Calculated properties

compound  space group  system  theory  remark  defect formation enthalpy ΔH_f [eV]  experiment
In₅AlSb₆  Pmm2  neutral interstitial O atom, 24-atom cell, chemical potentials of the pure elements  MACE-MPA-0 (machine-learned potential)  -  -2.06  -
Ti2CN  R-3m  neutral C-on-N antisite, 28-atom cell, from the pure elements  PBE  -  1.70  -
TiAl2  Cmcm  neutral Ti vacancy, 36-atom cell, Ti-rich  r2SCAN  doubtful: it includes the strain energy of another functional's geometry  2.27  -
HfRuP  P31m  neutral interstitial O atom, 27-atom cell, chemical potentials of the pure elements  SevenNet-l3i5 (machine-learned potential)  -  -0.70  -
ZnZrO3  R3c  neutral Zr-on-Zn antisite, 40-atom cell, from the pure elements  PET-OMat-S+D3(BJ) (machine-learned potential)  -  -2.03  -
TaMoN₂  P3m1  neutral Mo vacancy (site 1 of 2), 32-atom cell, chemical potentials of the pure elements  PBEsol  -  1.84  -
ThCu₂H₂  P6/mmm  neutral Cu vacancy, 30-atom cell, chemical potentials of the pure elements  r2SCAN  -  0.57  -
HfZrN₂  P6̄m2  neutral Zr vacancy, 36-atom cell, chemical potentials of the pure elements  PBE  -  3.75  -
Sc5InAlN7  Cm  neutral O interstitial, 28-atom cell, from the pure elements  r2SCAN  doubtful: it includes the strain energy of another functional's geometry  0.24  -
Ga₄SeS₃  Imm2  neutral Se vacancy, 32-atom cell, chemical potentials of the pure elements  SevenNet-0+D3(BJ) (machine-learned potential)  -  2.15  -
SiGe  Pm  neutral Si vacancy (site 1 of 4), germanium-rich, 32 atoms/cell  PET-MAD-S 1.6 (machine-learned potential)  -  3.55  -
HfSiC₂  P3m1  neutral Si-on-C antisite defect (next to 1 Hf and 3 Si), 32-atom cell, chemical potentials of the pure elements  PBE  -  1.35  -
Li₂AgSn  Fm3̄m  neutral Li-on-Sn antisite defect, 32-atom cell, chemical potentials of the pure elements  PET-OMat-S (machine-learned potential)  -  0.40  -
lithium bromide (LiBr)  I4/mmm  neutral Li vacancy, (001) biaxial strain ε = +2%, 32-atom cell, Br-rich limit  PBE  -  0.75  -
MgCdHgSe3  P3m1  neutral Mg vacancy, 24-atom cell, from the pure elements  revPBE  doubtful: it includes the strain energy of another functional's geometry  4.20  -
W₃MoSSe₇  P3m1  neutral S-on-Se antisite defect (site 7 of 7), 36-atom cell, chemical potentials of the pure elements  PET-MAD-S 1.6+D3(BJ) (machine-learned potential)  -  -0.49  -
Ta₃Nb₂C₅  C2/m  neutral Nb vacancy, 30-atom cell, chemical potentials of the pure elements  PBEsol  -  4.32  -
diaboleite (H₄Pb₂CuO₄Cl₂)  -  neutral Pb vacancy, 26-atom cell, chemical potentials of the pure elements  SevenNet-0 (machine-learned potential)  -  3.76  -
HfZrMo4  F-43m  neutral Zr vacancy, 24-atom cell, from the pure elements  PBE  doubtful: it includes the strain energy of another functional's geometry  5.25  -
alpha-calcium pentafluoroaluminate  -  neutral interstitial O atom, 28-atom cell, chemical potentials of the pure elements  PBEsol  doubtful: it includes the strain energy of another functional's geometry  2.59  -
Ge₃Si  P3m1  neutral Ge vacancy (site 6 of 6), germanium-rich, 32 atoms/cell  LDA  doubtful  2.37  -
Sr2CuO3  Immm  neutral O vacancy (next to 2 Cu), 30-atom cell, from the pure elements  r2SCAN  doubtful: it includes the strain energy of another functional's geometry  2.82  -
GaAl₂NAs₂  Imm2  neutral Ga vacancy, 30-atom cell, chemical potentials of the pure elements  PET-MAD-S 1.6 (machine-learned potential)  -  2.70  -
PtCuAl₄  R3̄m  neutral interstitial C atom, 24-atom cell, chemical potentials of the pure elements  LDA  doubtful: it includes the strain energy of another functional's geometry  2.57  -
LiAg  P3m1  neutral Li vacancy (site 1 of 2), silver-rich, 36 atoms/cell  PBE  -  0.52  -
AgFeGa4Se8  C2  neutral Fe interstitial, 28-atom cell, from the pure elements  PET-OMat-S (machine-learned potential)  -  0.10  -
NbWMoSi₆  I4mm  neutral Nb vacancy, 36-atom cell, chemical potentials of the pure elements  PET-OMAD-S (machine-learned potential)  -  4.49  -
GaTe  -  neutral Ga-on-Te antisite in a sheet, 36-atom cell, Te-rich  PET-OMat-S (machine-learned potential)  -  2.67  -
beta-trisilicon tetranitride  -  neutral Si vacancy, silicon-rich, 42 atoms/cell  PBE  doubtful: it includes the strain energy of another functional's geometry  11.41  -
WMoS₄  Pm  neutral S vacancy (site 2 of 4), 36-atom cell, chemical potentials of the pure elements  PBE+D3(BJ)  -  3.27  -
W₄Ge₃Si₅  Cm  neutral interstitial H atom, 36-atom cell, chemical potentials of the pure elements  PET-OMAD-S (machine-learned potential)  -  1.00  -
elemental potassium (K)  Fm3̄m  neutral lattice vacancy, 27-atom cell, chemical potentials of the pure elements  MACE-MPA-0 (machine-learned potential)  -  0.21  K (bcc, Im-3m): vacancy formation energy 0.34 eV